Calculated properties

Formula, Space group, Theory, Remark, Energy relative to the Imma order [meV/atom]
tetragonal MgSnO2 (magnesium tin oxide), P4/nmm, PBEsol, doubtful: it includes the strain energy of another functional's geometry, -35.64